Simulation summary

Q: What does LDA give for BaIn<sub>2</sub>Po<sub>4</sub> [I422, tetragonal]?
A: The formation energy is -0.6 eV per atom.